Calculated properties

tin(IV) pyrophosphate [P2₁/c] | r2SCAN | average Sn Bader charge 2.81 e | average P Bader charge 3.92 e | average O Bader charge -1.52 e
Ti₈Pt₃Ag [P4/mmm] | r2SCAN | average Ti Bader charge 0.85 e | average Pt Bader charge -1.77 e | average Ag Bader charge -1.12 e
Sr₂Au₃Ga₄Si₂ [Cmmm] | r2SCAN | average Sr Bader charge 1.41 e | average Au Bader charge -1.21 e | average Ga Bader charge 0.44 e | average Si Bader charge -0.47 e
CaPd₂GeSi [P4/nmm] | r2SCAN | average Ca Bader charge 1.44 e | average Pd Bader charge -0.90 e | average Ge Bader charge 0.00 e | average Si Bader charge 0.36 e
SrRuRhB₂ [I-4m2] | r2SCAN | average Sr Bader charge 1.43 e | average Ru Bader charge -0.39 e | average Rh Bader charge -0.54 e | average B Bader charge -0.25 e
Sr₆AsN₂I₃ [C2/m] | r2SCAN+rVV10 | average Sr Bader charge 1.42 e | average As Bader charge -1.98 e | average N Bader charge -2.03 e | average I Bader charge -0.83 e
Sc₄RuRh₂ [R-3m] | r2SCAN | average Sc Bader charge 1.47 e | average Ru Bader charge -1.53 e | average Rh Bader charge -2.18 e
Cs₂PoF₇ [C2/c] | r2SCAN | average Cs Bader charge 0.94 e | average Po Bader charge 3.05 e | average F Bader charge -0.70 e
Ba₂Ni₅Zn₁₂ [R-3m] | r2SCAN | average Ba Bader charge 1.09 e | average Ni Bader charge -0.31 e | average Zn Bader charge -0.05 e
Ba₂Ag₂Au₁₅ [R-3m] | r2SCAN | average Ba Bader charge 1.41 e | average Ag Bader charge 0.20 e | average Au Bader charge -0.21 e
UOs3 [Pm-3m] | r2SCAN | average U Bader charge 1.38 e | average Os Bader charge -0.46 e
La₄In₃Ge [Pmm2] | r2SCAN | average La Bader charge 1.31 e | average In Bader charge -1.23 e | average Ge Bader charge -1.54 e
CaVMoO6 [Cc] | r2SCAN+U | average Ca Bader charge 1.68 e | average V Bader charge 2.18 e | average Mo Bader charge 2.89 e | average O Bader charge -1.12 e
In₄CrBr₇ [C2/m] | r2SCAN+U+rVV10 | average In Bader charge 0.77 e | average Cr Bader charge 1.39 e | average Br Bader charge -0.64 e
Gd₂GaGe [Amm2] | r2SCAN | average Gd Bader charge 1.35 e | average Ga Bader charge -1.15 e | average Ge Bader charge -1.56 e
RbBr·H₂O [Pmma] | r2SCAN+rVV10 | average Rb Bader charge 0.86 e | average O Bader charge -1.25 e | average H Bader charge 0.59 e | average Br Bader charge -0.79 e
GeSeBr [C2/m] | r2SCAN+rVV10 | average Ge Bader charge 0.91 e | average Se Bader charge -0.50 e | average Br Bader charge -0.41 e
Sr₂AuGa₃Sn₄ [P-4m2] | r2SCAN | average Sr Bader charge 1.44 e | average Au Bader charge -1.06 e | average Ga Bader charge -0.27 e | average Sn Bader charge -0.26 e
Tl₂Mn₂TiS₆ [C2/m] | r2SCAN | average Tl Bader charge 0.64 e | average Mn Bader charge 1.34 e | average Ti Bader charge 1.88 e | average S Bader charge -0.97 e
Ca₂Pt₃AgSn₄ [P-4m2] | r2SCAN | average Ca Bader charge 1.47 e | average Pt Bader charge -1.40 e | average Ag Bader charge -0.39 e | average Sn Bader charge 0.42 e
TiNb₅C₅ [C2/m] | r2SCAN | average Ti Bader charge 1.78 e | average Nb Bader charge 1.51 e | average C Bader charge -1.87 e
Mg₂AgAu₃ [P4/mmm] | r2SCAN | average Mg Bader charge 1.63 e | average Ag Bader charge 0.14 e | average Au Bader charge -1.13 e
Ti₃PdC [Cmcm] | r2SCAN | average Ti Bader charge 1.35 e | average Pd Bader charge -1.88 e | average C Bader charge -2.16 e
Ti5GaSi2 [I4/mcm] | r2SCAN | average Ti Bader charge 1.04 e | average Ga Bader charge -1.79 e | average Si Bader charge -1.71 e
Ag₂Au₃Zn₂ [Immm] | r2SCAN | average Ag Bader charge 0.09 e | average Au Bader charge -0.39 e | average Zn Bader charge 0.50 e
ScNiAs₂ [I4/mmm] | r2SCAN | average Sc Bader charge 1.61 e | average Ni Bader charge -0.02 e | average As Bader charge -0.79 e
Ti₂AgAu [Pmma] | r2SCAN | average Ti Bader charge 0.88 e | average Ag Bader charge -0.60 e | average Au Bader charge -1.16 e
Ca₃Mn₅Cl₁₆ [Cm] | r2SCAN+U+rVV10 | average Ca Bader charge 1.58 e | average Mn Bader charge 1.46 e | average Cl Bader charge -0.75 e
C₁₀H₈F₃NO [P-1] | r2SCAN+rVV10 | average C Bader charge 0.40 e | average H Bader charge 0.07 e | average O Bader charge -1.20 e | average N Bader charge -1.30 e | average F Bader charge -0.68 e
Sc5Bi2Sb2 [Cmce] | r2SCAN | average Sc Bader charge 1.44 e | average Bi Bader charge -1.75 e | average Sb Bader charge -1.84 e
Fe3Rh [P4/mmm] | r2SCAN | average Fe Bader charge 0.23 e | average Rh Bader charge -0.70 e
RbTiI₃ [P1] | r2SCAN+U+rVV10 | average Rb Bader charge 0.86 e | average Ti Bader charge 1.36 e | average I Bader charge -0.74 e